First-principles data

Formula  Case  Method  Remark  Bulk-referenced out-of-plane strain between cation planes 7 and 8 (labeled from the higher-vacuum-level side) [%]
t-Hf0.5Zr0.5O2 (001) slab in vacuum (P42/nmc, 8 cation layers)  top and bottom each with 2 replacement(s) of one O by 2 F per 26 Å² cell, alternating atomic layers of Hf and Zr, (hkl) in the 3.6 × 3.6 × 5.2 Å setting  r2SCAN+rVV10  not checked against measurements; it may have no barrier to the lower form; only metastable  7.5